1. CsTiI3 (C2/m): r2SCAN+U (remark: the magnetic order is undecided) magnetic moment per atom 0.00 μB/atom
2. PaOs2Si2 (I4/mmm): r²SCAN magnetic moment per atom 0.00 μB/atom
3. Sr3TcN3 (P63/m): GGA-PBEsol (remark: the magnetic order is undecided) magnetic moment per atom 0.15 μB/atom
4. TiVSe4 (P2/m): r²SCAN (remark: the magnetic order is undecided) magnetic moment per atom 0.20 μB/atom
5. CeRe4Al2 (Cmmm): GGA-PBE magnetic moment per atom 0.00 μB/atom
6. Mn2AlOsO6 (P21/c): r2SCAN+U magnetic moment per atom 0.70 μB/atom
7. Y4Th2HfO12 (P-1): r²SCAN magnetic moment per atom 0.00 μB/atom
8. elpasolite K2NaScF6: r2SCAN+rVV10 magnetic moment per atom 0.00 μB/atom
9. Pt3Sn4 (P63/mmc): r²SCAN magnetic moment per atom 0.00 μB/atom
10. RbTlCl2 (Fm-3m): r²SCAN magnetic moment per atom 0.00 μB/atom
11. YSbF8 (P42/mmc): GGA-PBE magnetic moment per atom 0.00 μB/atom
12. Ti3Sn (Pm-3n): GGA-PBE magnetic moment per atom 0.14 μB/atom
13. AgAuCl4 (C2/c): GGA-PBE magnetic moment per atom 0.00 μB/atom
14. RbBBrF3 (C2/m): r2SCAN+rVV10 magnetic moment per atom 0.00 μB/atom
15. CsFeOSe (Ima2): r²SCAN magnetic moment per atom 0.00 μB/atom
16. InOH (Pmn21): rev-vdW-DF2 magnetic moment per atom 0.00 μB/atom